crystal	space group	system	functional	remark	result
Mo$_{3}$HfCN$_{3}$	P4mm	lattice parameters set to Ti$_{3}$HfCN$_{3}$ values	AM05	-	DOS within ~0.2 eV of E$_{F}$ 0.547 states/eV per atom
BaCuAgSnGe	Imm2	-	HSE06	-	calculated band gap 0.00 eV
RbIn$_{4}$I$_{5}$	I4/m	ε$_{biax}$ = +1.5% in the (001) plane	r2SCAN+rVV10	-	E$_{strain}$ 2.545 meV/atom; average in-plane normal stress (+ tensile, − compressive) 0.612 GPa
Rb$_{4}$Pd$_{2}$Se$_{3}$S	Cm	-	r2SCAN	-	highest Gamma-point phonon wavenumber of the calculated cell 282.2 cm⁻¹; mixing energy relative to Rb$_{2}$PdS$_{2}$ and Rb$_{2}$PdSe$_{2}$ in the Immm structure 3.881 meV/atom
K$_{4}$SiGeP$_{4}$	I222	-1% uniaxial deformation along [001]	r2SCAN	-	longest Ge–neighbour distance in the first coordination sphere 2.346 angstrom; average lateral strain 0.218 %
V$_{4}$MoC$_{4}$	I4/m	-	PBEsol	-	bulk modulus K 275 GPa
SrCaAlNbO$_{6}$	F$\bar{4}$3m	-	AM05	-	average electron effective mass 0.82 m_e
AuCu$_{4}$In	P3m1	-	PBEsol	-	ħω_p (directional average) 6.904 eV; unscreened plasma energy in the basal plane 6.731 eV; intraband plasma frequency ω$_{p}$ (E ∥ c) 7.238 eV; ρ × λ (directional average) 10.15 10⁻¹⁶ Ω m²; basal-plane ρλ 10.04 10⁻¹⁶ Ω m²; ρλ product along [001] 10.37 10⁻¹⁶ Ω m²
AgReO4	I-4	-	HSE06	-	calculated lowest direct bandgap 4.308 eV
Zn3Zr2TiN6	C2/m	-	r2SCAN	-	hole effective mass m$_{h}$* harmonically averaged over directions 0.540 m_e
In$_{2}$Al$_{4}$N$_{3}$As$_{3}$	P3m1	lattice parameters set to In$_{2}$Al$_{4}$N$_{3}$P$_{3}$ values	r2SCAN	-	calculated band gap 0.00 eV
Ge2SiC	Pmm2	-1.5% biaxial strain in the (001) plane	r2SCAN	doubtful: the k-mesh, or the interpolation on it, may be too coarse	longest Si–neighbour distance in the first coordination sphere 1.888 angstrom; perpendicular strain ε$_{⊥}$ along the (001) normal 1.073 %